Computed values

A (110) slab of Sn1 V1 W1 (space group #139) (d_slab = 4.5 Å) was studied in HSE06 hybrid DFT, where its total magnetic moment per atom equals 0.66 μB/atom.

The (100) surface of YRuO3 (space group Pnma) (11.6 Å film) was studied in HSE06 hybrid DFT, where its total magnetic moment per atom equals 0.20 μB/atom.

Within vdW-DF-C09, a (10-10) film of Co1 Sn1 (ca. 10 Å thick, outermost tin exchanged for silicon) is found to have a total magnetic moment per atom of 0.11 μB/atom.

A (001) slab of Br3 Fe1 Tl1 (space group #62) (d_slab = 22.6 Å) was studied in DFT-LDA, where its total magnetic moment per atom equals 0.80 μB/atom.

Ca4CoNiO6 (space group C2/m) was studied in BEEF-vdW, where its total magnetic moment per atom equals 0.13 μB/atom.

Ba1 Cr1 Cu1 Te3 (space group #11) was studied in DFT (PBEsol), where its total magnetic moment per atom equals 0.50 μB/atom.

Within HSE06 hybrid DFT, the (001) surface of MgFeF4 (space group C2/c) (7.1 Å film) is found to have a total magnetic moment per atom of 0.67 μB/atom.

Al2 Co3 Ti1 (space group #123) was studied in BEEF-vdW, where its total magnetic moment per atom equals 0.18 μB/atom.

F6 In2 Mo1 Na1 (space group #123) was studied in r2SCAN meta-GGA, where its total magnetic moment per atom equals 0.30 μB/atom.

A (100) slab of Al1 Co2 Ni1 (space group #119) (d_slab = 3.6 Å) was studied in r2SCAN meta-GGA, where its total magnetic moment per atom equals 0.95 μB/atom.

Within r2SCAN meta-GGA, Rb2CoF4 (space group I4/mmm) is found to have a total magnetic moment per atom of 0.43 μB/atom.

The (001) surface of CoPd2Ni5 (space group Immm) (22.5 Å film) was studied in DFT (PBEsol), where its total magnetic moment per atom equals 0.70 μB/atom.